{"formula": "Si in place of one Rh atom 0.8 Å below the Si-terminated MnP-type RhSi(011) surface", "case": "axes b < a < c", "xc": "rev-vdW-DF2", "remark": "metastable, as a structure with a displaced host atom lies lower", "height of the silicon atom over the uppermost atoms of the pristine surface [Å]": -0.85, "Si off-centering distance [Å]": 0.29, "d(Si–nearest Si) [Å]": 2.47, "nearest-neighbor Si–Rh distance [Å]": 2.63, "Bader charge on Si [e]": 0.19, "largest shift in a host atom's position [Å]": 0.42}